Q: What does DFT (r2SCAN) give for trigonal Au2Hf2Ti2N3 (P-3m1, #164) (ISPIN = 1)?
A: The cell volume per atom is 13.2 Å³ per atom.

Task: estimate the DFT (r2SCAN) result for hydrogen at an interstitial site in rhombohedral Mn3FeSi4 (R3, #146).
Answer: Eb of one added H atom -0.64 eV, volume change on inserting one H atom 1.4 Å3, change in total magnetization of the cell upon insertion of one H atom -0.66 μB and loss of net moment upon insertion of a single hydrogen atom 0.66 μB

Q: What does DFT (r2SCAN) give for Sr5NiCu4 (Cmcm)?
A: The magnetization M is 0.00 μB per atom.

Q: What does DFT (r2SCAN) give for anatase-type ZrO2 (I41/amd)?
A: The mean specific surface energy of the Wulff polyhedron is 1.02 J m-2, the fractional area of the dominant set of symmetry-equivalent faces on the Wulff polyhedron is 84 %, the flatness of the equilibrium crystal shape is 1, the elongation of the equilibrium morphology is 1.28, the Wulff shape sphericity Ψ is 0.87 and the formation energy E_f of 5 nm NPs is -3.568 eV atom⁻¹.
Measurements on ZrO2 (phase not stated) find a mean surface energy of 0.6 J/m².

Q: What does DFT (r2SCAN) give for an orthorhombic Mo2Mn6Si2B3(001) slab (Pmmn, #59) (remark: on the Mn side of (001), with the saddle 0.46 eV below the gas)?
A: The activation barrier Ea for dissociative adsorption of N2(g) calculated with the r2SCAN functional is 0.00 eV.

Q: What does DFT (r2SCAN) give for Sr2GeO4 (Fd-3m)?
A: The cell volume per atom is 14.9 Å³ per atom.

Q: What does DFT (r2SCAN) give for rhombohedral CsZr6C4Sb3 (R-3m, #166)?
A: The surface energy of the most stable facet and termination is 0.12 J m-2 and the work function ϕ of the energetically favoured termination of the easiest-to-form crystal face is 1.73 eV.

Q: What does r2SCAN+rVV10 give for a triclinic PtGe5As2(103) slab (P-1, #2)?
A: The γ_surf is 1.06 J m-2.